DFT results

When the reaction [C2H3O2]* + HfCp2Me2 → Me* + [C2H3O2]Hf(C5H5)2Me* (HfCp2Me2 = bis(cyclopentadienyl)dimethylhafnium) at a full inhibitor layer of acetic acid (bound by AcOH + OH* → C2H3O2* + H2O; 6.7 per nm²), less one molecule per cell, on amorphous HfO2 with 6.7 OH per nm² (1.19 nm² cell, gas at 10 Pa) is calculated with transition-state theory on rev-vdW-DF2//r2SCAN+rVV10 (remark: not checked against measurements; an unconfirmed saddle; one patch of a glass that a learned potential made; the product can fall back, so it assumes a further step that takes 1 s; with estimated vibrations), the log10(r_net / s⁻¹) per site at 150 °C, competing reactions neglected is -24.6, the log10(r_net / s⁻¹) per site at 250 °C, competing reactions neglected is -22.9 and the log10(r_net / s⁻¹) per site at 350 °C, competing reactions neglected is -21.7.